Computed values

At the r2SCAN ΔSCF on r2SCAN+rVV10 geometries level, a surface Ge atom (bonded to H and 3 Ge; 0.7 Å below the adsorbate-free surface's top heavy atom) beside intact adsorbed SiHMe3 on unpassivated germanium (100) in the p(2×2) tilted-dimer structure (coverage 0.78 per nm²) (remark: its lab check passed, but had no case like this; a 3p hole stands in for the 3d one) shows a Ge 3d5/2 core ionization energy (relative to the vacuum level of the surface with no adsorbate, calibrated using one experimental peak) of 34.16 eV, a Ge 3d5/2 core-level shift with respect to the substrate line of 0.36 eV, a Ge 3d5/2 initial-state shift vs. the substrate line of 0.31 eV and a final-state contribution to the Ge 3d5/2 core-level shift relative to the substrate peak of 0.05 eV.